Within r2SCAN+rVV10, C$_{19}$H$_{16}$N$_{2}$ [P-1] is found to have a ΔE$_{f}$ of -0.03 eV/atom.